DFT results

vdW-DF3-opt2 gives Sn substituting for In (site 1 of 2) in Au2In2BiSb (space group P-4m2) (25% Sn) a DOS within ~0.4 eV of E_F of 0.443 states/eV per atom.
HSE12 gives Sr3Cu4Al2 (space group C2/m, monoclinic) a DOS within ~0.4 eV of E_F of 0.375 states/eV per atom.
SOGGA gives a tantalum substitutional on ytterbium in Yb3Pd4 (space group R-3, rhombohedral) (1 in 12) a DOS within ~0.4 eV of E_F of 0.413 states/eV per atom.
rMS-RPBEl predicts that a neutral Sc-on-Au antisite (8-fold site) in Sc5RhAu4 (space group P4/mmm) (40-atom cell) has a DOS within ~0.4 eV of E_F of 0.710 states/eV per atom.
r²SCAN gives a germanium substitutional on aluminum (next to 12 Al) in AuAl7 (space group Fm-3m, cubic) (1 in 56) (remark: doubtful) a DOS within ~0.4 eV of E_F of 0.333 states/eV per atom.
r²SCAN gives Co5Se8 (space group I-4m2) a DOS within ~0.4 eV of E_F of 0.559 states/eV per atom.
r²SCAN predicts that Hf5CuPb3 (space group P63/mcm) has a DOS within ~0.4 eV of E_F of 0.680 states/eV per atom.
HSE gives Mg2IrCuO6 (space group R3, rhombohedral) a DOS within ~0.4 eV of E_F of 0.420 states/eV per atom.
r²SCAN predicts that a silicon substitutional on germanium (4-fold site) in BaIrGe3 (space group I4mm, tetragonal) (1 in 15) has a DOS within ~0.4 eV of E_F of 0.379 states/eV per atom.
r²SCAN gives Ru2Ta2C3 (space group P-1, triclinic) a DOS within ~0.4 eV of E_F of 0.367 states/eV per atom.
v2-sregTM predicts that Nb substituting for Ti (next to 8 Rh and 4 Ti) in Ti3IrRh2 (space group P4/mmm) (1 in 12) has a DOS within ~0.4 eV of E_F of 0.961 states/eV per atom.
r²SCAN gives a lead substitutional on aluminum in Ca2Cu4Zn3Al (space group P-4m2, tetragonal) (1 in 4) a DOS within ~0.4 eV of E_F of 0.429 states/eV per atom.
r²SCAN+SOC gives Ba3Pd7Ag2 (space group C2/m) a DOS within ~0.4 eV of E_F of 0.267 states/eV per atom.
rMS-RPBEl predicts that neutral antisite tungsten on the molybdenum sublattice in Ta2WMo (space group Fm-3m, cubic) (32-atom cell) has a DOS within ~0.4 eV of E_F of 0.739 states/eV per atom.
HSE06+D3(BJ) predicts that a sulfur substitutional on selenium (site 5 of 5) in SnPt4Se10 (space group P-3m1, trigonal) (10% S) has a DOS within ~0.4 eV of E_F of 0.129 states/eV per atom.
HSE gives a lanthanum substitutional on strontium (16-fold site) in Sr3Ag11 (space group C2/m, monoclinic) (1 in 6) a DOS within ~0.4 eV of E_F of 0.317 states/eV per atom.
GGA-PBEsol gives a palladium substitutional on ruthenium (site 1 of 2) in Ru3Rh2CoAl6 (space group C2/m, monoclinic) (1 in 6) a DOS within ~0.4 eV of E_F of 0.304 states/eV per atom.
r²SCAN predicts that Pt8ZrSn7 (space group Pmm2, orthorhombic) (middle pair) has a DOS within ~0.4 eV of E_F of 0.356 states/eV per atom and an energy of the pair relative to the two isolated defects of 0.009 eV.
rVV10 gives a zinc substitutional on indium (site 1 of 2) in In3Te4 (space group R-3m, rhombohedral) (1 in 12) (remark: doubtful) a DOS within ~0.4 eV of E_F of 0.345 states/eV per atom.
GGA-PBEsol gives Ni substituting for Ag (next to 9 Ag and 3 Cu) in Ag2Cu5Al5 (space group P3m1) (1 in 8) a DOS within ~0.4 eV of E_F of 0.348 states/eV per atom.
HSE gives LaY5As6 (space group C2/m, monoclinic) a DOS within ~0.4 eV of E_F of 0.061 states/eV per atom.
HSE predicts that a lead substitutional on cobalt in VCo3 (space group Pm-3m, cubic) (1 in 24) has a DOS within ~0.4 eV of E_F of 0.384 states/eV per atom.
r²SCAN gives a neutral vanadium vacancy in SrTiVO5 (space group C2/c, monoclinic) (32-atom cell) a DOS within ~0.4 eV of E_F of 0.094 states/eV per atom, a near-E_F spin polarization of -87.79 %, a total spin magnetic moment of the cell of 1 μ_B and a largest atomic spin magnetic moment of 0.210 μ_B.
DFT-LDA predicts that TiTa3V8 (space group P3m1, trigonal) has a DOS within ~0.4 eV of E_F of 1.211 states/eV per atom.
HSE gives TaNb6Ru7 (space group P-1, triclinic) a DOS within ~0.4 eV of E_F of 0.246 states/eV per atom.
r²SCAN predicts that a copper substitutional on gold (site 4 of 4) in Ca3Au8Si3 (space group P-1, triclinic) (1 in 16) has a DOS within ~0.4 eV of E_F of 0.345 states/eV per atom.
r²SCAN+SOC gives IrPt3Ge4 (space group Pm) a DOS within ~0.4 eV of E_F of 0.261 states/eV per atom.
r²SCAN+SOC gives a neutral palladium vacancy (5-fold site) in La2Pd3InSn4 (space group P-4m2, tetragonal) (30-atom cell) a DOS within ~0.4 eV of E_F of 0.425 states/eV per atom.
SG4 gives Ca6AuZn5 (space group C2/m, monoclinic) a DOS within ~0.4 eV of E_F of 0.657 states/eV per atom.
GGA-PBEsol gives Ca3PtGa3Sn2 (space group P31m, trigonal) a DOS within ~0.4 eV of E_F of 0.376 states/eV per atom.
r²SCAN predicts that a neutral tin vacancy in Ru2GeSn (space group P4/mmm, tetragonal) (32-atom cell) has a DOS within ~0.4 eV of E_F of 0.337 states/eV per atom.
DFT-LDA predicts that Ta2NbWIr (space group Fmm2, orthorhombic) has a DOS within ~0.4 eV of E_F of 0.645 states/eV per atom.